Task: estimate the DFT-PBEsol result for Co on the Ni site at the Σ3 (111)[1-10] symmetric tilt grain boundary of CsCl-type NiAl (7.04 solute atoms per nm²) (remark: the functionals differ on the solute's moment).
Answer: magnetic moment of the Co solute 0.00 Bohr magnetons